DFT results

We ran rev-vdW-DF2 on adsorbed Rh(CH2CHCH2)3 on Rh(211) with preadsorbed H at 11.2 atoms/nm² (lateral cell area: 1.78 nm²) and found that its net Bader charge on the adsorbate is -0.08 e, its work function change on adsorption is -1.08 eV and its highest harmonic wavenumber of the adsorbate is 3105 cm-1. We ran rev-vdW-DF2 on HfCp(NH)Cl adsorbed on Hf/N-terminated HfN(100) and found that its net Bader charge on the adsorbate is -0.64 e, its work function change on adsorption (one adsorbate per 1.03 nm²) is 0.15 eV and its highest harmonic wavenumber of the adsorbate is 3437 cm-1. We ran rev-vdW-DF2 on N2 adsorbed on Mo(110) precovered with 1.8 CH2CHCHCH2 per nm² (1.12 nm² cell) (remark: the layer has a lower arrangement that the search missed) and found that its net Bader charge on the adsorbate is -1.44 e, its work function change on adsorption is 0.02 eV and its highest harmonic wavenumber of the adsorbate is 1108 cm-1. We ran rev-vdW-DF2 on atomic H adsorbed on Si-terminated PtSi(011) (axes b < a < c) precovered with 4.4 PF3 per nm² (lateral cell area: 1.58 nm²) (remark: the surface itself rearranges; the layer rearranges into a lower form than its reference; the layer has a lower arrangement that the search missed; the search may have missed a lower arrangement of the layer) and found that its net Bader charge on the adsorbate is -0.62 e, its work function change on adsorption is 0.00 eV and its highest harmonic wavenumber of the adsorbate is 2076 cm-1. When MoOCl4 adsorbed on bare monoclinic ZrO2(-111) (coverage 0.75 per nm², intact) is calculated with r²SCAN+rVV10 (remark: partly dissociated, with a bond stretched by over 18%), the net Bader charge on the adsorbate is -0.38 e and the vacuum level shift on adsorption is 0.80 eV. When HCl adsorbed on Ru(0001) precovered with 5.9 Cl per nm² (1.02 nm² cell) is calculated with rev-vdW-DF2, the net Bader charge on the adsorbate is 0.05 e, the work function change on adsorption is -0.17 eV and the highest harmonic wavenumber of the adsorbate is 2294 cm-1. When BCl3 adsorbed at the a-Si3N4 surface with 4.3 nm⁻² F and 4.3 nm⁻² NH (coverage 0.86 × 10¹⁴ cm⁻², molecular state) is calculated with r²SCAN+rVV10 (remark: one small patch, and a learned potential made the glass; the surface is metastable, as it has a lower form), the net Bader charge on the adsorbate is -0.04 e and the vacuum level shift on adsorption is 1.39 eV. When CH2N(CH2)CH2 on the (001) face of Al/Cu-terminated η2-CuAl in the b < c < a setting is calculated with rev-vdW-DF2, the net Bader charge on the adsorbate is -1.32 e, the work function change on adsorption (one adsorbate per 1.23 nm²) is -0.33 eV and the highest harmonic wavenumber of the adsorbate is 3036 cm-1. We ran r²SCAN+rVV10 on CHF3 on pristine cubic (bixbyite) Y2O3(111) (coverage 0.52 × 10¹⁴ cm⁻², molecular state) and found that its net Bader charge on the adsorbate is -0.04 e and its vacuum level shift on adsorption is -0.06 eV. When ScCp2Cl adsorbed on Al/Sc-terminated Al3Sc(111) precovered with 15.3 Al per nm² (2.03 nm² cell) is calculated with rev-vdW-DF2 (remark: the surface itself rearranges; the layer rearranges into a higher form than its reference, and a lower one may exist), the net Bader charge on the adsorbate is -0.31 e, the work function change on adsorption is -0.26 eV and the highest harmonic wavenumber of the adsorbate is 3153 cm-1. We ran rev-vdW-DF2 on the I adatom on CH3O-precovered, Si-terminated TaSi2(10-12) (7.9 CH3O per nm²) (lateral cell area: 1.53 nm²) (remark: the surface itself rearranges; the layer rearranges into a lower form than its reference; the layer has a lower arrangement that the search missed; the search may have missed a lower arrangement of the layer; may include a further rebuilding of the surface) and found that its net Bader charge on the adsorbate is -0.43 e, its work function change on adsorption is 0.16 eV and its highest harmonic wavenumber of the adsorbate is 93 cm-1. When SiH2CH3* on Ni/Si-terminated NiSi(111) precovered with 6.9 Cl*/nm² (lateral cell area: 1.16 nm²) is calculated with rev-vdW-DF2, the net Bader charge on the adsorbate is 0.25 e, the work function change on adsorption is -0.37 eV and the highest harmonic wavenumber of the adsorbate is 3044 cm-1. We ran rev-vdW-DF2 on CHCHCCHCC* on Ir(100) and found that its net Bader charge on the adsorbate is -0.91 e, its work function change on adsorption (one adsorbate per 1.19 nm²) is -0.69 eV and its highest harmonic wavenumber of the adsorbate is 3023 cm-1. When Al(N(CH3)2)3 adsorbed on Al/Ni-terminated NiAl(110) precovered with 3.0 CH2CHCH2 per nm² (lateral cell area: 1.64 nm²) is calculated with rev-vdW-DF2 (remark: the layer rearranges into a higher form than its reference, and a lower one may exist), the net Bader charge on the adsorbate is -0.29 e, the work function change on adsorption is 0.13 eV and the highest harmonic wavenumber of the adsorbate is 3037 cm-1. When MgCp2 adsorbed on bare monoclinic HfO2(001) (coverage 0.95 × 10¹⁴ cm⁻², molecular state) is calculated with r²SCAN+rVV10 (remark: partly dissociated, with a bond stretched by over 18%; the surface is metastable, as it has a lower form; a bond of the surface opens), the net Bader charge on the adsorbate is 0.29 e and the vacuum level shift on adsorption is -0.21 eV. We ran rev-vdW-DF2 on SiH2I* on Si-precovered Ni-terminated δ-Ni2Si(100) (cell axes ordered b < a < c, 13.4 Si per nm²) (lateral cell area: 1.05 nm²) (remark: the surface itself rearranges) and found that its net Bader charge on the adsorbate is -0.05 e, its work function change on adsorption is -0.18 eV and its highest harmonic wavenumber of the adsorbate is 2154 cm-1. When AlN(0001) with OH on three of every four top Al atoms and H2O on the fourth, with adsorbed MoO2Cl2 (coverage 1.00 × 10¹⁴ cm⁻², molecular state) is calculated with r²SCAN+rVV10 (remark: the slab has an unscreened polarization field; the surface is metastable, as it has a lower form), the net Bader charge on the adsorbate is -0.13 e and the vacuum level shift on adsorption is 0.79 eV. We ran rev-vdW-DF2 on adsorbed Al(C2H5)3F on the Al-terminated ZrAl3(110) slab in the D0₂₃ structure and found that its net Bader charge on the adsorbate is -0.98 e, its work function change on adsorption (one adsorbate per 1.47 nm²) is 0.17 eV and its highest harmonic wavenumber of the adsorbate is 3004 cm-1. When adsorbed MoF5 on tetragonal MoSi2(112) (Si termination, 6.5 Cl/nm² preadsorbed) (lateral cell area: 1.24 nm²) is calculated with rev-vdW-DF2 (remark: the surface itself rearranges; the layer rearranges into a higher form than its reference, and a lower one may exist; may include a further rebuilding of the surface), the net Bader charge on the adsorbate is -0.70 e, the work function change on adsorption is 0.18 eV and the highest harmonic wavenumber of the adsorbate is 686 cm-1. We ran r²SCAN+rVV10 on C2H6/Ta(110), clean surface (coverage 0.81 × 10¹⁴ cm⁻², molecular state) and found that its net Bader charge on the adsorbate is -0.07 e and its work function change on adsorption is -0.50 eV. When SiH2Cl2-adsorbed slab of hydroxylated tetragonal SrTiO3(001), SrO-ended, with 3.3/nm² OH bridging pairs of Sr and 3.3/nm² lattice OH (coverage 0.83 × 10¹⁴ cm⁻², molecular state) is calculated with r²SCAN+rVV10 (remark: partly dissociated, with a bond stretched by over 18%; the real surface's reconstruction is left out; the surface is metastable, as it has a lower form; at best metastable, as a reacted form is lower in r2SCAN+rVV10; a bond of the surface opens), the net Bader charge on the adsorbate is -0.01 e and the vacuum level shift on adsorption is 1.86 eV. When hexafluorobutadiene adsorbed on bare GaN(10-10) (coverage 1.01 × 10¹⁴ cm⁻², molecular state) is calculated with r²SCAN+rVV10, the net Bader charge on the adsorbate is -0.36 e and the vacuum level shift on adsorption is 1.17 eV. When SiH3SiH2* on Si-terminated CoSi2(111) at a preadsorbed Cp coverage of 4.0 nm⁻² (lateral cell area: 1.49 nm²) is calculated with rev-vdW-DF2 (remark: the surface itself rearranges; the layer has a lower arrangement that the search missed), the net Bader charge on the adsorbate is -0.14 e, the work function change on adsorption is 0.11 eV and the highest harmonic wavenumber of the adsorbate is 2147 cm-1. We ran r²SCAN+rVV10 on Ti(OiPr)4 adsorbed on bare Si0.5Ge0.5(100), with buckled dimers (p(2×2)) (coverage 0.41 × 10¹⁴ cm⁻², molecular state) (remark: one random arrangement of the alloy; some Bader basins are ill defined) and found that its net Bader charge on the adsorbate is -0.42 e.